Simulation summary

Formula, Space group, Method, Average atomic basin volume of indium from Bader analysis [Å3], Average atomic basin volume of aluminum from Bader analysis [Å3]
AlIn5, P4/mmm, r2SCAN, 25.7, 19.2